DFT results

Calculations on an O atom (bonded to 2 Ga and 1 Zn at 1.85 to 2.06 Å) in a-InGaZnO (In:Ga:Zn = 1:3:2) (pristine structure from quench run 4) with r²SCAN (remark: such values missed their lab check; a learned potential made the glass) yield a ¹⁷O quadrupole coupling constant (C_Q) of -4.42 MHz and an EFG asymmetry parameter η of 0.63.
Calculations on V_O near the a-SiO<sub>2</sub>/β-Ga<sub>2</sub>O<sub>3</sub>(-201) interface (1.4 Å into the amorphous SiO2 from interface 1, at a site bonded to 2 Si, Fermi level at the VBM of β-Ga2O3, against O2 molecules) with r²SCAN (remark: one site in one model; not converged with the cell's size; not checked against measurements) yield an E<sub>form</sub>(q = +2) of 1.30 eV.
With LAK on r2SCAN geometries, we obtain for a Ga atom (bonded to 5 O; to 6 O without the defect; 2.08 Å from the defect) at an O vacancy (charge +2; the missing O was bonded to 1 In, 1 Ga and 1 Zn; nearest metals Ga at 2.1 Å, Zn at 2.1 Å, In at 2.5 Å, Ga at 3.0 Å and Zn at 3.4 Å) in amorphous InGaZnO4 (remark: such values missed their lab check; a learned potential made the glass) a ⁷¹Ga quadrupole coupling constant (C_Q) of 12.3 MHz.
Calculations on interstitial H in zinc-blende AlAs (space group F-43m) (charge -1, C2v symmetry, local vibrational mode: the 3rd highest of 4, a bend or wag of H across its bonds to Al and Al) with r²SCAN (remark: the cell may be too small) yield a harmonic vibrational frequency of 801 cm-1, a harmonic frequency calculated in the 64-atom host supercell with one k-point of 815 cm-1 and an ω<sub>harm</sub> (defect H → D) of 572 cm-1.
With r2SCAN + a Boltzmann size-effect model, we obtain for NiAs-type IrSn ((10-11)-oriented single crystal, current direction [-12-10], completely diffuse boundary scattering at the surfaces) (remark: not checked against measurements; its bulk resistivity comes from a calculation that missed its lab check) a resistivity at 295 K for a film thickness of 5 nm of 18.3 μΩ·cm, a resistivity at 295 K for a film thickness of 10 nm of 13.2 μΩ·cm and a resistivity at 295 K for a film thickness of 20 nm of 10.5 μΩ·cm.
With LAK on r2SCAN geometries, we obtain for an O atom (bonded to 1 In, 1 Ga and 1 Zn at 1.83 to 2.06 Å) in a-InGaZnO (In:Ga:Zn = 3:1:1) (pristine structure from quench run 3) (remark: such values missed their lab check; a learned potential made the glass) a ¹⁷O quadrupole coupling constant (C_Q) of 5.33 MHz.
With GGA-PBEsol, we obtain for the band of the C-H stretch of CH3 bonded to N (the highest in wavenumber of 3 such; one mode per cell) at the reacting site after the step N-H* + Hf(NEtMe)4 → N-Hf(NEtMe)3* + HNEtMe on (10-10) face of AlN whose topmost Al atoms each carry one NH<sub>2</sub> and whose topmost N atoms each carry one H (A<sub>cell</sub> = 0.9 nm²) (remark: the product may have lower forms) an average length of the bonds undergoing the stretching vibration of 1.100 Å.
With r2SCAN+rVV10, we obtain for OH-terminated a-Ta<sub>2</sub>O<sub>5</sub> with 1.6 HF/nm² adsorbed (rearranged structure) (A = 1.27 nm² per surface cell) (remark: from a provisional projection; one patch of a glass that a learned potential made) an avg. ICOHP (Ta–O back bonds, intact), before modification, surface Ta binding 1 added F of -6.40 eV and an average Ta-O back-bond ICOHP after surface modification (unbroken bonds, surface Ta with 1 added F) of -6.03 eV.